NbPdB (space group Cmcm), (010) surface plane by r²SCAN => r²SCAN adsorption energy of CO -1.38 eV